Calculated properties

| compound | space group | system | method | remark | result |
|---|---|---|---|---|---|
| NaScAs2O7 | C2 | - | AK13 | - | calculated largest gap near EF 5.030 eV; calculated energy gap between occupied and unoccupied states 5.030 eV |
| Hf₂PtS₃Se₃ | - | neutral S monovacancy (site 2 of 3) in a sheet, 27-atom cell | HSE06 hybrid DFT | - | calculated largest gap near EF 0.707 eV; calculated energy gap between occupied and unoccupied states 0.707 eV |
| monoclinic MgMnBi₂S₄Br₂ | C2/m | substitutional P on the S site (4-fold site), 1 in 12 | SCAN0 | not the ground state; doubtful | calculated largest gap near EF 1.470 eV |
| rhombohedral Ba₃NiO₄ | R-3c | - | DD-PBE0 | - | calculated largest gap near EF 3.329 eV; calculated energy gap between occupied and unoccupied states 3.329 eV; max. atomic spin moment ms 1.448 μ_B |
| Na3LiI4 | Cmmm | neutral Li vacancy, 32-atom cell | TPSS | - | calculated largest gap near EF 4.088 eV; calculated energy gap between occupied and unoccupied states 0.000 eV |
| monoclinic Cd₂SnSi₂O₈ | C2/m | substitutional S on the O site (site 2 of 4), 1 in 16 | HSE06 hybrid DFT | - | calculated largest gap near EF 2.603 eV; calculated energy gap between occupied and unoccupied states 2.603 eV |
| monoclinic Mg₂ZrO₄ | C2/m | - | HISS | - | calculated largest gap near EF 6.448 eV; calculated energy gap between occupied and unoccupied states 6.448 eV |
| trigonal Cd₃Se₂Te | P31m | substitutional Sb on the Cd site (next to 4 Se), 1 in 18 | r2SCAN0 | doubtful | calculated largest gap near EF 1.836 eV |
| monoclinic ordered Cd₀.₈Zn₀.₂Se₀.₂Te₀.₈ | Cm | - | GW (G0W0 from r2SCAN) | - | calculated largest gap near EF 1.435 eV; calculated energy gap between occupied and unoccupied states 1.435 eV |
| Pb4SSeTe2 | R-3m | - | HSE06 hybrid DFT | - | calculated largest gap near EF 0.988 eV; calculated energy gap between occupied and unoccupied states 0.988 eV |
| monoclinic ordered Cd₀.₇₅Hg₀.₂₅Se₀.₅Te₀.₅ | Pm | substitutional P on the Se site (next to 3 Cd and 1 Hg), 1 in 8 | HSE06 hybrid DFT | - | calculated largest gap near EF 0.597 eV; calculated energy gap between occupied and unoccupied states 0.000 eV |
| LiFeW2O8 | C2/c | Sn substituting for Fe, 1 in 4 | vdW-DF2 | not the ground state | calculated largest gap near EF 0.573 eV; calculated energy gap between occupied and unoccupied states 0.000 eV |
| triclinic Ga₄Al₃Sb₇ | P1 | substitutional Si on the Al site (site 1 of 2), 1 in 6 | HSE06 hybrid DFT | - | calculated largest gap near EF 0.847 eV; calculated energy gap between occupied and unoccupied states 0.000 eV |
| monoclinic IrN₂ | P2₁/c | - | rev-vdW-DF2 | - | calculated largest gap near EF 0.362 eV; calculated energy gap between occupied and unoccupied states 0.362 eV |
| triclinic MgBi₄O₈ | P1 | substitutional As on the Bi site (site 3 of 4), 1 in 8 | GW (G0W0 from r2SCAN) | doubtful | calculated largest gap near EF 2.041 eV |
| tetragonal Hf₂TiO₆ | P4₂/mnm | - | HSE06 hybrid DFT | - | calculated largest gap near EF 4.338 eV; calculated energy gap between occupied and unoccupied states 4.338 eV |